## PtZn₃ in I4/mmm, (1 0 0) facet, 5.7 Å film
DFT-r2SCAN results
mean nearest-neighbour distance: 2.620 angstrom
z_max − z_min of the slab's atomic positions: 4.316 angstrom
separation of the closest pair of atoms: 2.546 angstrom

## CuInS₂ in Pnma, (1 0 0) facet, 12.8 Å film
DFT-HSE06 results
theoretical smallest direct gap: 1.808 eV
expt.: bulk CuInS2 (I-42d): band gap = 1.54 eV (direct)

## La₅Ir₂O₁₂ in C2/m, substitutional tin impurity at the iridium site, 1 in 4
DFT-HSE06 results
remark: doubtful: a missing or small moment may come from starting with too little spin, or none
average DOS within approximately ±0.4 eV of the Fermi level: 0.115 states/eV per atom

## Sr4TaTi3O12 in Im-3m, neutral Sr vacancy, 40-atom cell
DFT-PBEsol results
average DOS within approximately ±0.4 eV of the Fermi level: 0.000 states/eV per atom

## BaY₂S₃ in P-3m1, (10-10) facet, 10.3 Å film
DFT-r2SCAN results
work function φ: 3.58 eV

## YFeF6 in C2/m, (100) surface, 5.2 Å film
HISS results
remark: doubtful: the result may have an error that comes from the set-up or the analysis
highest spin magnetic moment among all atomic sites: 4.199 Bohr magnetons

## MgYAuCu in F-43m, substitutional palladium impurity at the gold site, 1 in 8
DFT-HSE06 results
substitution energy E_sub: -0.22 eV

## Y₄Au₃Zn in P4/mmm, (1 1 0) facet, 7.5 Å film
vdW-DF-cx results
remark: doubtful
average DOS within approximately ±0.2 eV of the Fermi level: 0.817 states/eV per atom